First-principles data

Q: What does DFT (r2SCAN) give for FeCu2Al7 (P4/mnc)?
A: The theoretical density is 4.29 g/cm3, the energy relative to competing phases is 9 meV/atom, the cohesion energy is 3.97 eV per atom and the density of states at the Fermi energy is 0.24 per eV per atom.
In the lab, FeCu2Al7 (P4/mnc) shows a density of 4.3 g/cm³ (tetragonal, β(FeCu)).

Task: estimate the DFT (r2SCAN) result for FeCo2Pt3 (Cmmm).
Answer: theoretical density 15.45 g/cm3, energy relative to competing phases 9 meV/atom, cohesion energy 5.40 eV per atom and density of states at the Fermi energy 0.63 per eV per atom